Computed values

V_O near the interface of m-HfO2 (001) over amorphous SiO2, depth 1.7 Å into m-HfO2 measured from interface 2, 3 Hf neighbours; hybrid DFT (HSE06) (remark: one site in one model; this method missed its lab check); transition level above valence band of monoclinic HfO2 (+1/0): 4.14 eV; transition level below conduction band of monoclinic HfO2 (+1/0): 1.54 eV; transition level above valence band of amorphous SiO2 (+1/0): 4.75 eV; transition level below conduction band of amorphous SiO2 (+1/0): 2.73 eV; transition level above valence band of monoclinic HfO2 (0/-2): 5.56 eV; transition level below conduction band of monoclinic HfO2 (0/-2): 0.12 eV